With r²SCAN, we obtain for CaUPt2Ge2 (space group Imm2) (remark: only rough, in a semimetal) an intermediate principal plasma energy normalized to the largest of 0.75.
Calculations on the orthorhombic N1 O1 Ti3(011) surface (space group Imm2, #44) with r²SCAN yield a surface formation energy of 2.1 J/m².